First-principles data

formula  system  theory  remark  adsorbate binding energy E<sub>b</sub> (more negative = stronger binding) [eV]
Si(OEt)4 adsorbed on dried amorphous SiO2, with strained, exposed Si and 1.4 free OH per nm²  not dissociated, surface concentration 0.69E14 cm-2  ωB97M-V//r2SCAN+rVV10  the same calculation in r2SCAN+rVV10 missed its lab check; one small patch, and a learned potential made the glass; the surface is metastable, as it has a lower form; at best metastable, as a reacted form is lower in r2SCAN+rVV10  -2.01